Q: What does RPBE at r2SCAN's lattice give for the Al<sub>Si</sub>–V<sub>C</sub> pair in 4H-SiC (4H polytype, charge -2, Cs symmetry, local vibrational mode: the highest of 3, mostly of atoms other than the defect's Al, in a phonon gap) (remark: its lab check passed, but had no case like this)?
A: The harmonic wavenumber is 691 cm-1.

Task: estimate the DFT-r2SCAN result for interstitial Zn atom in the vicinity of the a-Al<sub>2</sub>O<sub>3</sub>/a-InGaZn<sub>4</sub>O<sub>7</sub> interface (1.9 Å into the amorphous InGaZn4O7 from interface 1, bonded to 4 O at charge +2, Fermi level at the VBM of amorphous InGaZn4O7, against hcp Zn) (remark: one site in one model; includes a wider rearrangement of the stack; the defect moves or rebonds away from this site; not checked against measurements).
Answer: formation energy (charge +2) -2.95 eV

Q: What does r2SCAN on HSE06 geometries give for Tc on Si's site in zinc-blende SiGe (F-43m) (an ordered alloy, charge 0, spin 1/2, about D2d symmetry, nucleus: Ge with 4 Si at 2.40 to 2.41 Å, 6.06 Å from the atom with the most spin, mean of 8 alike)?
A: The net spin on the atom (in its Voronoi cell) is -0.002 electrons.

Q: What does r2SCAN on HSE06 geometries give for the Al<sub>C</sub>–V<sub>C</sub> pair in C (Fd-3m, cubic) (charge -2, spin 1/2, about C2h symmetry, nucleus: C with 3 C at 1.51 to 1.53 Å and 1 Al at 2.00 Å, 2.72 Å from the atom with the most spin, mean of 2 alike) (remark: in a test radical the isotropic part was over 25% off the all-electron value)?
A: The isotropic ¹³C hyperfine coupling a is -4.57 MHz and the axial ¹³C hyperfine coupling b (A∥ = a + 2b) is -0.12 MHz.

Task: estimate the optB86b-vdW on r2SCAN geometries result for dissolved Ag in Nb4N3 (I4/mmm) (rich limits set by the pure elements or spontaneous vacancies, ignoring other compounds) (remark: not checked against measurements).
Answer: equilibrium activation energy of diffusion as an interstitial, from its most stable site (Nb-rich) 5.50 eV and equilibrium activation energy of diffusion as an interstitial, from its most stable site (N-rich) 7.51 eV

Task: estimate the DFT-r2SCAN result for the Ti<sub>Hf</sub>–Y<sub>Hf</sub> pair in monoclinic HfO<sub>2</sub> (P2<sub>1</sub>/c, monoclinic) (charge -1, atom: Ti with 7 O at 1.82 to 2.47 Å, part of the defect).
Answer: Bader charge of Ti (ground state) 2.31 e

Q: What does r2SCAN+rVV10 give for a single Sb adatom at a close-packed step of Ir(100) (remark: this method missed its lab check on barriers)?
A: The hopping barrier on the upper terrace is 1.093 eV, the hopping barrier along the step's foot is 0.669 eV, the barrier for descending the step by a hop, from its upper edge is 1.348 eV and the Ehrlich-Schwoebel barrier by a hop (descent saddle less terrace saddle) is 0.256 eV.

Task: estimate the HSE06 on r2SCAN geometries result for a Ga atom (bonded to 4 O; 2.93 Å from the defect) (the lower in coupling of 2 such) at an O vacancy holding one H (charge -1; as H on metal; the missing O was bonded to 2 Ga and 1 Zn; nearest metals Ga at 1.4 Å, Ga at 2.1 Å, Zn at 2.6 Å, Ga at 2.9 Å and Ga at 3.1 Å) in amorphous In-Ga-Zn-O (In:Ga:Zn = 1:2:1) (remark: such values missed their lab check; a learned potential made the glass; it may ionize in a larger cell; metals trap two of the electrons, and in HSE06 such forms are almost never as stable as charge +1).
Answer: quadrupole coupling C_Q of ⁷¹Ga 11.0 MHz